{"formula": "Zr₃B₄", "sg": "Immm", "xc": "GGA-PBEsol", "DOS near EF (about ±0.2 eV) [states/eV per atom]": 0.470}